Simulation summary

Formula	Case	Method	Remark	Initial-state Ga 1s core-level binding energy shift relative to the Ga average in the defect-free film [eV]	Initial-state ΔBE(Ga 1s) vs. the same atom without the defect [eV]
InGaZnO4 in the amorphous phase	Ga atom (bonded to 4 O; 3.61 Å from the defect) at interstitial H (charge -1; as a hydroxyl; nearest metals Ga at 2.5 Å, In at 2.7 Å, In at 2.9 Å, In at 2.9 Å and Zn at 3.0 Å)	r²SCAN	not checked against measurements; a learned potential made the glass; it may ionize in a larger cell; metals trap two of the electrons, and in HSE06 such forms are almost never as stable as charge +1; includes a lasting rearrangement of the glass; without the cell's charged background, about 0.2 eV higher per unit of positive charge; with the core hole its sign may differ	-0.06	-0.13